Relaxed structures from a DFT study of interstitial Cu at the Al core of the 30° Shockley partial in AlAs (F-43m)

They can include metastable forms and reference structures, such as a clean host or a free molecule. Learned potentials proposed many of the starting structures, and made any amorphous part.

The defect in the dipole's cell (Al288As288Cu, charge +1), relaxed in r2SCAN:
577
Lattice="21.4726 -19.6914 0.9582 20.3661 19.6914 -0.876 0 0 16.0645" pbc="T T T"
As 12.515 9.416 -0.373
Al 14.851 10.228 -0.254
Al 28.773 10.232 -0.308
As 17.218 6.143 -0.202
As 24.191 6.13 -0.168
Al 26.502 6.946 -0.223
Al 19.542 6.953 -0.169
As 19.514 9.411 -0.187
As 26.468 9.402 -0.23
Al 21.834 10.225 -0.18
As 14.876 12.695 -0.233
Al 17.21 13.51 -0.158
Al 24.149 13.5 -0.177
As 21.953 2.855 -0.084
Al 17.287 3.688 -0.134
Al 24.264 3.674 -0.107
As 21.835 12.683 -0.149
As 17.272 15.972 -0.072
As 24.171 15.959 -0.104
Al 15.24 0.416 0.042
Al 22.083 0.399 0.04
Al 19.608 16.806 -0.048
As 12.995 -0.461 0.128
Al 26.922 -2.846 0.237
Al 13.017 -2.924 0.282
As 29.343 -6.955 0.388
As 31.691 -3.595 0.396
Al 10.745 -6.308 0.466
Al 31.67 -6.091 0.481
As 10.78 -3.897 0.471
As 8.404 -7.017 0.595
Al 6.103 -2.899 0.709
Al 34.054 -2.831 0.79
As 6.15 -0.427 0.848
Al 3.911 0.445 0.953
As 41.27 -0.421 1.06
Al 38.971 0.413 1.118
Al 32.106 0.803 1.072
As 34.267 -0.384 1.158
As 4.239 2.887 1.203
Al 6.6 3.686 1.272
As 6.656 6.146 1.374
Al 34.606 3.809 1.492
As 34.608 6.242 1.509
Al 9.002 6.932 1.557
Al 11.348 10.258 1.612
As 11.443 2.818 1.666
As 13.709 6.138 1.711
Al 29.964 7.002 1.658
As 29.944 9.448 1.683
As 9.598 -0.614 1.755
As 32.332 3.106 1.836
Al 13.766 3.679 1.786
Al 27.721 3.689 1.829
As 20.708 6.134 1.846
As 27.67 6.146 1.78
Al 23.025 6.949 1.836
Al 16.04 6.954 1.792
As 16.023 9.415 1.766
As 22.994 9.406 1.823
Al 18.352 10.228 1.819
Al 25.307 10.22 1.783
As 18.366 12.689 1.85
As 25.3 12.676 1.813
As 18.46 2.862 1.895
As 25.427 2.853 1.906
Al 20.777 3.678 1.907
Al 20.69 13.508 1.869
Al 23.062 16.804 1.931
As 23.282 -0.418 2.047
Al 25.596 0.396 2.001
As 20.742 15.969 1.95
As 16.309 -0.414 2.104
As 30.242 -0.42 2.139
Al 11.788 0.404 2.055
Al 18.612 0.41 2.057
As 18.768 -16.815 2.199
Al 21.085 -15.983 2.162
As 21.148 -13.523 2.244
As 21.089 -3.686 2.185
Al 16.441 -2.871 2.212
Al 23.407 -2.872 2.188
Al 16.551 -12.665 2.304
Al 23.472 -12.705 2.254
As 16.543 -10.216 2.332
As 23.496 -10.243 2.284
Al 18.857 -9.409 2.286
Al 25.823 -9.43 2.328
As 18.831 -6.955 2.27
As 25.819 -6.967 2.302
Al 21.147 -6.142 2.253
As 14.142 -3.705 2.309
As 28.116 -3.684 2.281
Al 14.184 -6.164 2.351
Al 28.146 -6.146 2.372
Al 9.566 -3.015 2.396
Al 30.443 -2.843 2.36
As 30.497 -10.281 2.472
Al 11.897 -9.449 2.464
As 11.883 -7.002 2.498
As 32.839 -6.952 2.519
Al 7.241 -6.204 2.612
Al 35.18 -6.159 2.72
As 7.255 -3.754 2.667
Al 7.502 0.415 2.735
As 35.231 -3.688 2.797
Al 37.587 -2.882 2.897
As 2.843 -0.423 2.969
Al 0.553 0.421 3.023
As 37.77 -0.419 3.1
Al 35.485 0.454 3.14
As 7.822 2.824 3.265
As 35.709 2.897 3.452
Al 33.436 7.006 3.54
Al 10.191 3.59 3.608
As 10.184 6.074 3.594
As 12.515 9.413 3.643
Al 31.091 3.856 3.749
As 31.099 6.277 3.693
Al 12.514 6.936 3.697
Al 28.778 10.251 3.699
As 14.946 2.856 3.834
As 17.213 6.134 3.814
As 24.191 6.137 3.843
Al 19.539 6.949 3.847
Al 26.498 6.965 3.785
As 19.517 9.409 3.828
As 26.471 9.419 3.783
Al 14.848 10.233 3.761
Al 21.838 10.227 3.835
As 14.869 12.703 3.781
Al 24.165 13.51 3.837
As 21.947 2.858 3.925
As 28.858 2.889 3.862
Al 17.277 3.675 3.885
Al 24.251 3.68 3.898
As 21.848 12.688 3.865
Al 17.205 13.51 3.857
As 17.26 15.973 3.942
As 24.22 15.974 3.909
Al 22.098 0.404 4.035
Al 28.985 0.434 4.016
Al 19.593 16.802 3.967
As 19.8 -0.418 4.056
As 26.706 -0.419 4.07
Al 15.085 0.409 4.078
As 22.228 -16.81 4.165
Al 17.648 -15.975 4.231
Al 24.559 -15.982 4.177
As 17.611 -3.694 4.216
As 24.584 -3.693 4.221
Al 19.918 -2.872 4.183
As 12.748 -0.428 4.191
As 17.681 -13.514 4.299
As 24.629 -13.523 4.265
Al 19.997 -12.695 4.262
Al 26.963 -12.711 4.331
As 20.009 -10.236 4.292
As 26.996 -10.246 4.35
Al 22.33 -9.422 4.289
As 15.357 -6.97 4.344
As 22.312 -6.963 4.27
Al 24.637 -6.152 4.295
Al 17.666 -6.149 4.28
Al 12.959 -2.882 4.302
Al 26.908 -2.872 4.253
As 13.071 -10.246 4.444
Al 15.379 -9.422 4.353
As 29.341 -6.958 4.406
As 31.698 -3.632 4.418
Al 29.33 -9.435 4.457
Al 10.69 -6.146 4.489
Al 31.674 -6.118 4.505
As 10.647 -3.656 4.501
As 8.395 -6.989 4.608
Al 6.176 -2.898 4.72
Al 34.053 -2.884 4.809
As 6.438 -0.433 4.815
Al 4.097 0.413 4.939
As 34.31 -0.415 5.142
As 41.207 -0.424 5.078
Al 38.916 0.421 5.133
As 4.271 2.87 5.21
Al 6.619 3.675 5.271
As 6.665 6.139 5.379
Al 34.606 3.777 5.48
As 34.591 6.215 5.533
Al 32.233 0.674 5.581
Al 9.007 6.93 5.566
Al 11.35 10.251 5.631
As 11.4 2.788 5.707
As 32.282 3.046 5.712
As 13.698 6.118 5.731
Al 29.93 7.049 5.701
As 29.932 9.484 5.705
Al 13.744 3.652 5.813
Al 27.676 3.715 5.847
As 27.646 6.167 5.798
Al 16.033 6.944 5.807
As 16.021 9.408 5.777
As 22.992 9.404 5.84
Al 18.351 10.224 5.833
Al 25.305 10.218 5.801
As 25.295 12.671 5.835
As 18.463 2.862 5.909
As 25.392 2.863 5.921
Al 20.778 3.678 5.922
As 20.709 6.133 5.861
Al 23.024 6.948 5.851
As 18.368 12.686 5.86
Al 20.692 13.507 5.879
Al 23.068 16.808 5.931
Al 18.623 0.409 6.038
Al 25.511 0.408 6.042
As 20.748 15.969 5.954
As 16.327 -0.421 6.056
As 23.223 -0.426 6.072
As 30.174 -0.421 6.05
As 18.766 -16.814 6.225
Al 21.083 -15.98 6.185
As 21.078 -3.693 6.207
Al 16.441 -2.876 6.211
Al 23.392 -2.879 6.208
As 21.145 -13.521 6.263
Al 16.54 -12.68 6.322
Al 23.468 -12.698 6.273
As 23.494 -10.239 6.301
Al 18.85 -9.417 6.305
Al 25.823 -9.429 6.348
As 18.823 -6.962 6.292
As 25.818 -6.965 6.319
Al 21.14 -6.15 6.273
As 14.143 -3.712 6.287
As 28.112 -3.681 6.302
Al 11.661 0.39 6.275
As 16.534 -10.228 6.354
As 11.884 -7.002 6.444
Al 14.187 -6.167 6.351
Al 28.147 -6.15 6.392
Al 30.449 -2.875 6.368
As 30.499 -10.284 6.486
Al 11.894 -9.446 6.45
As 32.842 -6.962 6.543
Al 7.236 -6.215 6.641
Al 9.539 -3.011 6.635
Al 35.18 -6.159 6.742
As 7.233 -3.77 6.722
As 35.225 -3.687 6.832
Al 37.583 -2.884 6.916
As 2.869 -0.416 6.912
Al 0.571 0.421 6.987
Al 7.371 0.439 6.957
As 37.742 -0.42 7.126
Al 35.453 0.448 7.235
As 9.543 -0.606 7.257
As 7.784 2.858 7.303
As 35.673 2.896 7.471
Al 10.169 3.607 7.638
As 10.176 6.085 7.612
Al 33.425 7.019 7.561
Al 31.074 3.813 7.712
As 31.1 6.248 7.679
Al 12.512 6.935 7.714
As 12.518 9.409 7.66
Al 28.763 10.249 7.729
As 14.97 2.858 7.848
As 17.22 6.142 7.83
Al 26.485 6.961 7.815
As 19.515 9.409 7.845
As 26.461 9.413 7.805
Al 14.852 10.228 7.775
As 14.878 12.695 7.792
As 21.936 2.856 7.947
As 28.826 2.899 7.851
Al 17.29 3.686 7.899
Al 24.24 3.681 7.928
As 24.179 6.136 7.865
Al 19.544 6.951 7.864
Al 21.836 10.223 7.853
As 21.836 12.682 7.883
Al 17.213 13.508 7.869
Al 24.15 13.499 7.855
As 17.276 15.97 7.95
As 24.172 15.958 7.928
Al 28.941 0.453 7.981
Al 19.611 16.806 7.978
As 19.752 -0.418 8.082
As 26.674 -0.421 8.054
Al 15.243 0.416 8.075
Al 22.055 0.4 8.065
As 22.239 -16.813 8.175
Al 17.623 -15.98 8.246
Al 24.569 -15.985 8.182
As 17.591 -3.69 8.234
As 24.577 -3.697 8.236
Al 19.901 -2.872 8.201
As 12.998 -0.46 8.161
As 17.673 -13.521 8.316
As 24.633 -13.526 8.273
Al 19.991 -12.701 8.279
Al 26.969 -12.722 8.341
As 20.006 -10.242 8.308
Al 22.327 -9.426 8.307
As 22.31 -6.968 8.287
Al 24.633 -6.156 8.313
Al 17.653 -6.147 8.298
Al 13.018 -2.923 8.315
Al 26.895 -2.872 8.273
As 26.997 -10.255 8.364
Al 15.367 -9.419 8.37
As 15.34 -6.964 8.363
As 29.34 -6.962 8.424
As 31.695 -3.624 8.435
As 13.049 -10.223 8.46
Al 29.331 -9.44 8.472
Al 10.745 -6.306 8.5
Al 31.672 -6.113 8.519
As 10.781 -3.895 8.505
As 8.401 -7.004 8.63
Al 6.104 -2.901 8.742
Al 34.05 -2.833 8.84
As 6.152 -0.428 8.879
Al 3.913 0.444 8.982
As 41.266 -0.42 9.075
Al 38.966 0.415 9.127
As 34.208 -0.375 9.191
As 4.241 2.886 9.237
Al 6.601 3.685 9.305
As 6.657 6.145 9.407
Al 34.55 3.764 9.506
As 34.587 6.206 9.543
Al 9.003 6.929 9.589
Al 11.35 10.249 9.645
As 11.444 2.818 9.699
As 32.236 3.041 9.657
As 13.71 6.136 9.745
Al 29.942 7.027 9.709
As 29.936 9.467 9.717
As 9.599 -0.614 9.789
Al 13.767 3.678 9.82
As 27.654 6.156 9.814
Al 16.041 6.954 9.824
As 16.024 9.415 9.796
Al 25.306 10.222 9.824
As 25.299 12.678 9.849
As 30.071 -0.442 9.932
As 18.46 2.861 9.932
As 25.404 2.861 9.939
Al 20.778 3.677 9.95
Al 27.696 3.701 9.882
As 20.708 6.133 9.882
Al 23.023 6.949 9.877
As 22.993 9.406 9.86
Al 18.352 10.228 9.851
As 18.366 12.689 9.88
Al 20.69 13.509 9.9
As 20.741 15.97 9.98
Al 23.061 16.804 9.962
As 16.31 -0.415 10.139
As 23.226 -0.428 10.08
Al 11.789 0.404 10.089
Al 18.614 0.409 10.097
Al 25.515 0.405 10.054
As 18.765 -16.818 10.229
Al 21.082 -15.985 10.194
As 21.076 -3.695 10.218
Al 16.442 -2.871 10.246
Al 23.39 -2.88 10.225
Al 32.201 0.677 10.231
As 21.145 -13.526 10.277
Al 16.533 -12.684 10.338
Al 23.47 -12.708 10.287
As 23.492 -10.248 10.316
Al 18.847 -9.42 10.319
As 18.822 -6.964 10.303
As 25.811 -6.975 10.335
Al 21.138 -6.151 10.287
As 14.143 -3.705 10.343
As 28.093 -3.697 10.315
As 16.532 -10.232 10.365
Al 25.819 -9.436 10.361
Al 14.183 -6.164 10.385
Al 28.139 -6.159 10.407
Al 9.566 -3.014 10.43
Al 30.411 -2.849 10.361
As 30.498 -10.284 10.505
Al 11.895 -9.447 10.503
As 11.882 -7.001 10.532
As 32.847 -6.964 10.551
Al 7.24 -6.203 10.651
Al 35.187 -6.167 10.749
As 7.255 -3.752 10.702
As 35.245 -3.702 10.825
Al 7.5 0.415 10.768
Al 37.6 -2.889 10.924
As 2.841 -0.423 10.996
Al 0.55 0.421 11.045
As 37.82 -0.432 11.115
Al 35.525 0.376 11.197
As 7.822 2.823 11.299
As 35.673 2.853 11.462
Al 10.191 3.589 11.641
As 10.184 6.073 11.627
Al 33.432 6.994 11.576
Al 31.108 3.83 11.68
As 31.099 6.259 11.702
Al 12.514 6.935 11.731
As 12.516 9.412 11.679
Al 28.779 10.248 11.745
As 17.213 6.134 11.848
Al 26.502 6.961 11.834
As 26.472 9.417 11.821
Al 14.85 10.23 11.793
As 14.871 12.697 11.813
Al 28.926 0.389 11.925
As 14.947 2.856 11.869
As 28.869 2.861 11.867
Al 17.278 3.676 11.921
As 24.194 6.135 11.883
Al 19.539 6.95 11.883
As 19.515 9.41 11.862
Al 21.837 10.228 11.87
As 21.846 12.69 11.899
Al 17.205 13.507 11.89
Al 24.163 13.511 11.872
As 24.216 15.976 11.943
As 21.955 2.857 11.967
Al 24.262 3.677 11.952
As 17.262 15.968 11.975
Al 19.593 16.803 11.999
As 19.803 -0.419 12.1
As 26.651 -0.431 12.079
Al 15.087 0.408 12.114
Al 22.103 0.403 12.094
As 22.224 -16.811 12.197
Al 24.556 -15.983 12.209
Al 19.917 -2.874 12.221
As 12.75 -0.428 12.225
Al 17.61 -15.99 12.25
As 17.67 -13.527 12.329
As 24.629 -13.524 12.298
Al 19.987 -12.704 12.293
As 20.002 -10.244 12.324
Al 22.323 -9.428 12.321
As 22.306 -6.969 12.303
Al 17.665 -6.152 12.314
Al 24.629 -6.159 12.329
As 17.611 -3.696 12.25
As 24.572 -3.701 12.254
Al 12.96 -2.882 12.335
Al 26.891 -2.876 12.288
Al 26.963 -12.711 12.363
As 26.997 -10.246 12.382
Al 15.376 -9.427 12.386
As 15.356 -6.975 12.377
As 29.346 -6.956 12.436
As 31.714 -3.614 12.42
As 13.071 -10.256 12.477
Al 29.332 -9.433 12.488
Al 10.69 -6.146 12.524
Al 31.679 -6.102 12.522
As 10.647 -3.656 12.534
As 8.396 -6.992 12.646
Al 6.174 -2.897 12.755
Al 34.093 -2.867 12.84
As 6.432 -0.432 12.847
Al 32.308 0.62 12.789
Al 4.09 0.414 12.971
As 41.222 -0.424 13.108
As 34.442 -0.455 13.237
Al 38.935 0.418 13.163
As 4.268 2.87 13.243
Al 6.617 3.675 13.303
As 6.665 6.139 13.411
Al 34.607 3.742 13.514
As 32.289 3.036 13.646
As 34.593 6.191 13.562
Al 9.006 6.932 13.598
As 11.399 2.788 13.74
Al 29.958 7.007 13.742
As 29.941 9.452 13.737
Al 11.347 10.261 13.661
Al 13.742 3.653 13.846
As 13.697 6.119 13.765
As 27.668 6.142 13.829
Al 16.031 6.945 13.841
As 16.019 9.409 13.812
Al 25.306 10.216 13.838
As 30.185 -0.466 13.857
As 18.467 2.862 13.944
Al 27.736 3.683 13.893
As 20.711 6.134 13.896
Al 23.027 6.947 13.889
As 22.993 9.404 13.874
Al 18.349 10.225 13.867
As 18.366 12.687 13.896
As 25.294 12.67 13.869
Al 20.689 13.51 13.914
As 25.434 2.855 13.961
Al 20.783 3.677 13.962
As 20.744 15.972 13.99
Al 23.064 16.81 13.966
As 16.33 -0.421 14.092
As 23.267 -0.42 14.122
Al 18.627 0.409 14.08
Al 25.576 0.4 14.117
As 18.747 -16.813 14.247
Al 21.068 -15.982 14.213
As 21.084 -3.69 14.242
Al 16.442 -2.876 14.245
Al 23.4 -2.875 14.248
As 21.142 -13.523 14.293
Al 23.465 -12.699 14.304
As 23.493 -10.24 14.332
Al 18.849 -9.419 14.338
As 18.825 -6.962 14.325
As 25.819 -6.966 14.349
Al 21.142 -6.148 14.307
As 14.144 -3.713 14.32
As 28.116 -3.681 14.324
Al 11.659 0.389 14.306
Al 16.533 -12.687 14.353
As 16.534 -10.233 14.386
Al 25.822 -9.428 14.379
Al 14.187 -6.169 14.384
Al 28.147 -6.145 14.419
Al 30.453 -2.862 14.367
As 30.499 -10.281 14.518
Al 11.895 -9.453 14.483
As 11.885 -7.007 14.476
As 32.839 -6.949 14.57
Al 7.236 -6.217 14.677
Al 9.538 -3.012 14.667
Al 35.183 -6.167 14.777
As 7.232 -3.771 14.755
As 35.236 -3.705 14.866
As 2.866 -0.414 14.948
Al 37.589 -2.884 14.952
Al 0.567 0.421 15.026
Al 7.368 0.44 14.99
Cu 31.34 1.278 14.981
As 37.804 -0.426 15.169
As 9.541 -0.605 15.288
Al 35.516 0.417 15.278
As 7.782 2.859 15.335
As 35.673 2.88 15.515
As 10.175 6.086 15.644
Al 33.424 7.012 15.584
Al 10.168 3.608 15.67
As 31.127 6.182 15.713
Al 12.509 6.94 15.746
Al 31.204 3.71 15.837
As 14.968 2.858 15.88
As 28.897 2.868 15.897
As 19.77 -0.414 16.118
As 26.842 -0.393 16.099
Al 29.231 0.398 16.067
As 22.231 -16.811 16.203
Al 24.564 -15.984 16.213
Al 19.907 -2.869 16.235
Al 17.615 -15.981 16.279
As 17.677 -13.52 16.347
As 24.632 -13.524 16.304
Al 19.993 -12.699 16.31
As 20.011 -10.239 16.34
Al 22.331 -9.421 16.338
As 22.319 -6.961 16.319
Al 17.656 -6.144 16.33
Al 24.643 -6.145 16.344
As 17.595 -3.687 16.267
As 24.601 -3.685 16.268
Al 26.968 -12.719 16.373
As 26.999 -10.251 16.396
Al 15.369 -9.418 16.401
As 15.343 -6.962 16.395
As 13.055 -10.227 16.49
Al 29.332 -9.434 16.503
